Calculated properties

According to Ziman's formula (on r2SCAN's electron-phonon coupling, with PBEsol's spin-orbit correction), In6Pt4Ca (I-42m) has a d ln ρe-ph/dT at T = 300 K (r2SCAN, SOC-corrected where applicable) of 0.346 % per K.

According to Ziman's formula (on r2SCAN's electron-phonon coupling, with PBEsol's spin-orbit correction), Pb2Pt (Fm-3m) has a d ln ρe-ph/dT at T = 300 K (r2SCAN, SOC-corrected where applicable) of 0.339 % per K.

At the Ziman's formula (on r2SCAN's electron-phonon coupling, with PBEsol's spin-orbit correction) level, cubic Laves phase W2Hf shows a d ln ρe-ph/dT at T = 300 K (r2SCAN, SOC-corrected where applicable) of 0.363 % per K.

At the Ziman's formula (on r2SCAN's electron-phonon coupling, with PBEsol's spin-orbit correction) level, Al2Hf5N3 (R-3m) shows a d ln ρe-ph/dT at T = 300 K (r2SCAN, SOC-corrected where applicable) of 0.403 % per K.